First-principles data

otherwise uncovered (10-10) surface of GaN, reaction Ga(CH3)2* + H* → GaCH3* + CH4(g) (elimination from an adsorbed fragment; the group's CH3 leaves with the other site's H) at two bonded surface atoms (Ga-H and N-Ga(CH3)2), 1.32 nm² cell; r2SCAN+rVV10 (remark: not checked against measurements); activation energy barrier (Ea) 2.28 eV; reverse activation energy from the adsorbed products 1.69 eV
amorphous HfO₂ surface with an OH density of 6.7 nm⁻², reaction O-H* + HfCl4 → O-HfCl3* + HCl at a full inhibitor layer of ethanethiol (bound by EtSH + OH* → C2H5S* + H2O; 3.3 per nm²), less one molecule per cell,, 1.19 nm² cell, gas at 10 Pa; transition-state theory on ωB97M-V//r2SCAN+rVV10 (remark: not checked against measurements; one patch of a glass that a learned potential made; with estimated vibrations); common logarithm of the net per-site reaction rate in s⁻¹ at 150 °C, competition from other reactions ignored -8.2; common logarithm of the net per-site reaction rate in s⁻¹ at 250 °C, competition from other reactions ignored -4.1; common logarithm of the net per-site reaction rate in s⁻¹ at 350 °C, competition from other reactions ignored -1.4
gaseous Sn(SiH3)2, name: bis(silyl)tin; ωB97M-V//ωB97X-D3(BJ); Sn 5p character of the excess-electron orbital in the relaxed anion 88 %; H 1s character of the excess-electron orbital in the relaxed anion 7 %; RMS radius of the excess-electron orbital in the relaxed anion 2.1 Å
surface reaction TiI₂_ads → TiI_ads + I_ads on TiN(100), N/Ti termination; optB88-vdW//rev-vdW-DF2 (remark: this method puts whole depositions too far uphill); ΔEr (each adsorbed species calculated separately) 1.13 eV
interstitial Ta in amorphous Ta₃₆Si₁₄N₅₀, relaxed from the largest voids, mean over sites; r2SCAN (remark: a learned potential made the glass); net atomic charge of Ta at its resting site from Bader analysis 1.87 e; volume of the Bader basin of Ta at its resting site 12.9 Å^3; magnetic moment of Ta at rest 0.0 μB; first-neighbour distance of the Ta atom at its local energy minimum 2.01 Å
fluorinated ZnO(10-10) in the wurtzite structure, 11.9×10¹⁴ F/cm², reaction Zn* + 2 F* + Zn(C2H5)2(g) → Zn vacancy + 2 ZnF(C2H5)(g) at a top Zn atom (originally bonded to 4 F and 1 O), 1.34 nm² cell; HSE06-D3(BJ)//r2SCAN+rVV10 (remark: r2SCAN+rVV10 missed its lab check on which materials etch; the surface is metastable, as it has a lower form); overall reaction energy per atom removed 2.03 eV
gaseous IrF6, name: iridium hexafluoride; ωB97M-V//ωB97X-D3(BJ) (remark: not checked against measurements; far from the other functionals; probably too low, as the hole spreads too widely); ionization energy without geometry relaxation 13.71 eV
Mo((CH3)3CN)2(CH3NCH2)(N(CH3)2) adsorbed on Si-terminated Mo5Si3(110); rev-vdW-DF2; shortest Mo–Si bond length between adsorbate and surface 2.49 Å; minimum Mo(ads)-Mo(surf) bond distance 3.19 Å; shortest C–Mo bond length between adsorbate and surface 2.23 Å; shortest N–Mo bond length between adsorbate and surface 2.14 Å; shortest N–Si bond length between adsorbate and surface 1.92 Å; shortest H–Mo bond length between adsorbate and surface 2.02 Å